Compound & Symmetry & Case & Functional & Remark & Result \\
\hline
InSb (indium(III) antimonide) & F$\bar{4}$3m, No. 216 & [111] tensile deformation with full transverse and shear relaxation & HSE06 on r2SCAN geometries & on a coarse k-mesh that may miss the band edges & energy gap E$_g$ at the strain of maximum r2SCAN stress 0.00 eV \\
RuO(chd) adsorbed on Ru(10-15) & - & chd: 1,3-cyclohexadiene & rev-vdW-DF2 & - & intramolecular C–H bond length of the adsorbed species 1.15 Å; intramolecular Ru–O bond length of the adsorbed species 2.03 Å \\